Task: estimate the a tunnelling model on HSE06 with spin–orbit coupling result for P for Si in plane 1 (site 1, with 3 Ge and 1 Si as neighbours) at a contact of amorphous Ti0.50(Si,Ge)0.50 on Si0.5Ge0.5, sample 15.
Answer: base-10 logarithm of the contact resistivity in Ω·cm² -8.93

Q: What does r2SCAN give for the boron impurity occupying silicon site 1 in plane 3, surrounded by 4 Si, at an amorphous Ti₀.₅₀Si₀.₅₀ contact on silicon (sample 13)?
A: The dopant-induced volume change is -12.2 Å^3, the energy retained once the dopant has been removed is -8e-05 eV and the unrecovered volume change after removing the dopant (magnitude) is 0.064 Å^3.

Q: What does LDA (SIESTA, on a learned potential's structure, basis: double-ζ polarised, mesh ang: 28, transmission mesh ang: 130) give for a Σ = 13 (510) tungsten grain boundary with F inserted into interstice 1?
A: The RA product is 1.295 fΩ m².

Task: estimate the LDA (CP2K, on a learned potential's structure) result for a Σ27(115) grain boundary in Cu with S at interstitial site 1.
Answer: RA product 0.624 fΩ m²

Q: What does HSE06 (CP2K, on relaxed structures) give for As diffusion along Si⁴⁺–O–Si⁴⁺ in a-SiO₂ (model A, crossing 12, ∠Si–O–Si = 129°)?
A: The defect formation energy relative to the atom in c-Si is 2.50 eV.

Task: estimate the kinetic Monte Carlo on the mean of r2SCAN and BEEF-vdW result for O on Mo(110) exposed to 30 L O₂ at 400 K.
Answer: surface coverage of O atoms 0.79 ML

Q: What does HSE06 with spin–orbit coupling give for a substitutional phosphorus impurity at the amorphous-Ti₀.₅₀Si₀.₅₀-on-Si contact (sample 7, atomic plane 2, Si site 1, first shell of 1 Ti and 4 Si)?
A: The segregation energy relative to the bulk is -0.52 eV and the shift in the Schottky barrier for electrons is -0.223 eV.

Task: estimate the LDA (VASP, on a learned potential's structure, mesh ang: 32) result for a Σ3(111) grain boundary in Mo with C in hole 1, in a 2-fold cell.
Answer: segregation energy per point defect -2.43 eV

Q: What does r2SCAN give for a Σ5(210) GB in Cu with interstitial C at site 2?
A: The segregation energy per point defect is -0.928 eV, the boundary energy γ is -0.0338 J/m^2, the GB expansion e_GB is 0.698 Å and the RA product is 0.975 fΩ m².

Q: What does r2SCAN (VASP, relaxed, arrangements: 3) give for the oxygen jump along Si(II)–Si(III)–O at the interface between Si(001) and SiO₂ (model B, entry 16, Si–Si bond length 2.32 Å, Si–O–Si bond angle 138°)?
A: The defect formation energy relative to the atom in c-Si is -1.98 eV.

Task: estimate the kinetic Monte Carlo on r2SCAN (VASP) result for O on Ru(0001) exposed to 1.5 L O₂ at 200 K.
Answer: surface coverage of O atoms 0.06 ML

Q: What does r2SCAN (our DFT code, on VASP's structure, cells: 2) give for the arsenic impurity occupying silicon site 1 in plane 4, surrounded by 4 Si, at an amorphous Mo₀.₃₃Si₀.₆₇ contact on silicon (sample 1)?
A: The segregation energy relative to the bulk is -0.52 eV and the shift in the Schottky barrier for electrons is -0.648 eV.

Q: What does PET-MAD (a learned potential) give for the tungsten Σ19(116) boundary with B incorporated interstitially at position no. 2?
A: The segregation energy per point defect is -3.37 eV, the boundary energy γ is 0.69 J/m^2 and the GB expansion e_GB is 0.409 Å.

Task: estimate the r2SCAN (VASP, relaxed) result for sample 6 of the Si/amorphous Ti₀.₅₀Si₀.₅₀ junction with Si replaced by As at site 10 of the film (neighbour shell of 4 Ti and 4 Si).
Answer: segregation energy relative to the bulk -0.46 eV, shift in the Schottky barrier for electrons 0.01 eV and dopant-induced volume change 1.98 Å^3

Q: What does the mean of r2SCAN and BEEF-vdW give for oxygen on a monolayer of Zr on Nb on Zr(0001)?
A: The O adsorption energy at 1/4 ML coverage is -6.18 eV and the energy of interchanging the first and second layers of the O-covered surface is 0.51 eV/atom.

Q: What does BEEF-vdW (VASP, free layers: 2, k points: 12, layers: 4) give for oxygen on a monolayer of Rh on Ir on Rh(111) at -2% strain?
A: The O adsorption energy at 1/4 ML coverage is -1.80 eV and the frequency of the oxygen vibration normal to the surface at 1/4 ML coverage is 480 cm⁻¹.

Task: estimate the r2SCAN result for the antimony impurity occupying silicon site 4 in plane 2, surrounded by 4 Si, at an amorphous Mo₀.₃₃Si₀.₆₇ contact on silicon (sample 2).
Answer: dopant-induced volume change 9.49 Å^3, energy retained once the dopant has been removed 0.020 eV and unrecovered volume change after removing the dopant (magnitude) 0.17 Å^3

Task: estimate the HSE06 result for an elementary silicon diffusion step along the O–Si⁴⁺–O linkage in model A of the Si(110)–SiO₂ boundary with -0.1% applied strain (around site 8, Si–O–Si = 129° and 153°).
Answer: defect formation energy relative to the atom in c-Si 3.76 eV, site energy difference (final site minus initial site) 0.06 eV and migration barrier 0.69 eV

Q: What does MP2 (PySCF, basis: jun-cc-pV(Q+d)Z) give for the pathway for SiH₂ insertion into the H₃Si-SiH₃ bond?
A: The ΔE of reaction is -241.48 kJ mol⁻¹.

Q: What does r2SCAN (CP2K, on a learned potential's structure) give for P migration along the Si⁰-Si¹⁺-O path at a rough Si(001)/SiO₂ interface (entry 29, Si-Si bond length 2.36 Å, Si-O-Si bond angle 144°)?
A: The site energy difference (final site minus initial site) is 0.590 eV.

Q: What does r2SCAN (our DFT code, free layers: 2, k points: 12, layers: 4) give for chemisorbed oxygen on Re(0001) with +1% lattice strain?
A: The O adsorption energy at 1/4 ML coverage is -3.91 eV.

Task: estimate the MP2 (Psi4) result for the pathway for Al(CH₃) insertion into the H₃Si-PH₂ bond.
Answer: prereactive complex binding energy 13.48 kJ mol⁻¹, activation barrier for insertion 44.79 kJ mol⁻¹ and ΔE of reaction -145.32 kJ mol⁻¹

Q: What does PET-MAD (a learned potential) give for W Σ9(114) GB + O_i (site 1, 2× cell)?
A: The segregation energy per point defect is -2.67 eV, the boundary energy γ is 1.41 J/m^2 and the GB expansion e_GB is 0.373 Å.

Q: What does PET-MAD (a learned potential) give for the Ru (112̄1) GB with S_i (site 1) + S_i (site 2) + S_Ru (loose site) + S_Ru (tight site)?
A: The segregation energy per point defect is -1.01 eV and the GB expansion e_GB is 2.85 Å.